1. Si(100)-(2×1), with one H on each dimer atom, band of the bend of CH bonded to two C and Hf (mixed with the C-C stretch of CH bonded to two C and Hf; the 4th highest in wavenumber of 6 such; 2 modes per cell) at the reacting site after the step Si-H* + Hf(MeCp)2Me(OMe) → Si-Hf(MeCp)2(OMe)* + CH4, 1.2 nm² cell: r2SCAN+rVV10 (remark: the product may have lower forms) harmonic wavenumber of the band's lowest mode 951 cm-1, harmonic wavenumber of the band's highest mode 956 cm-1
2. α-cristobalite SiO2(101) surface with 4.9 single silanol groups per nm², band of the Si-O stretch of OH bonded to Si (mixed with the motion of the slab's own bonds; bend of OH bonded to Si; the higher in wavenumber of 2 such; 4 modes per cell) at the reacting site before the step Ga-O-H* + HfCl4 → Ga-O-HfCl3* + HCl (earlier: GaMe3 binds at O-H and loses Me as CH4, then H2O replaces the grafted group's Me with OH, releasing CH4 (twice)), cell area 1.6 nm²: r2SCAN+rVV10 (remark: such values missed their lab check in r2SCAN+rVV10) harmonic wavenumber of the band's lowest mode 958 cm-1, harmonic wavenumber of the band's highest mode 984 cm-1, harmonic wavenumber (as seen by a field normal to the surface) 979 cm-1, harmonic wavenumber (as seen by a field parallel to the surface) 968 cm-1